Computed values

We ran r2SCAN+rVV10 on (cyclopentadienyl)trimethoxohafnium adsorbed on methyl-terminated amorphous SiO2 with residual OH (2.8 Si-CH3 and 1.4 OH per nm²), a model of SiOCH (1.45 nm² supercell) (remark: one patch of a glass that a learned potential made; the slab may have a lower form) and found that its supercell dipole moment change due to adsorption, positive when the positive end points to the vacuum is 0.39 e Å, its zero-point energy correction to the adsorption energy is 0.12 eV and its harmonic-limit adsorption entropy at 250 °C, 1 bar is -264 J/(mol K).

We ran r2SCAN+rVV10 on NH3 adsorbed on a full inhibitor layer of (dimethylamino)trimethylsilane (bound by SiMe3(NMe2) → SiC5H14N* + ½ H2; 1.9 per nm²) on clean Ru(0001) surface (1.57 nm² supercell) and found that its supercell dipole moment change due to adsorption, positive when the positive end points to the vacuum is 0.16 e Å, its work function change ΔΦ on adsorption is -0.20 eV, its zero-point energy correction to the adsorption energy is 0.12 eV and its harmonic-limit adsorption entropy at 250 °C, 1 bar is -150 J/(mol K).

We ran r2SCAN+rVV10 on imidazole adsorbed on a-Al2O3 (7.2 OH/nm²) (1.11 nm² supercell) (remark: one patch of a glass that a learned potential made; the slab has a lower form) and found that its supercell dipole moment change due to adsorption, positive when the positive end points to the vacuum is 0.79 e Å, its zero-point energy correction to the adsorption energy is 0.07 eV and its harmonic-limit adsorption entropy at 250 °C, 1 bar is -173 J/(mol K).

When isopropoxodimethylaluminium adsorbed on clean Cu(111) surface (0.88 nm² supercell) is calculated with r2SCAN+rVV10, the supercell dipole moment change due to adsorption, positive when the positive end points to the vacuum is 0.33 e Å, the work function change ΔΦ on adsorption is -0.67 eV, the zero-point energy correction to the adsorption energy is -0.03 eV and the harmonic-limit adsorption entropy at 250 °C, 1 bar is -195 J/(mol K).